Calculated properties

PBE0 run on CsB3H8 [Cmcm], neutral Cs vacancy, 72-atom cell finished: theoretical largest E_g near the Fermi energy = 5.116 eV, theoretical occupied-unoccupied gap = 2.106 eV, net spin magnetic moment per cell = 1 μB, maximum spin magnetic moment on a single atom = 0.079 μB
WC run on theta-Al2O3 [C2/m] finished: theoretical largest E_g near the Fermi energy = 4.552 eV, theoretical occupied-unoccupied gap = 4.552 eV [experiment: band gap = 7.4 eV (θ)]
GW (G0W0@PBEsol) run on MgHfTi2O7 [C2, No. 5], neutral Hf antisite on the Ti site (Hf_{Ti}), 33-atom supercell finished: theoretical largest E_g near the Fermi energy = 6.146 eV, theoretical occupied-unoccupied gap = 6.146 eV
hybrid DFT (HSE06) run on Zn3Al2O6 [R3m, No. 160], neutral Al self-interstitial (Al_{i}), 44-atom supercell finished: theoretical largest E_g near the Fermi energy = 2.051 eV, theoretical occupied-unoccupied gap = 0.731 eV, net spin magnetic moment per cell = 1 μB, maximum spin magnetic moment on a single atom = 0.088 μB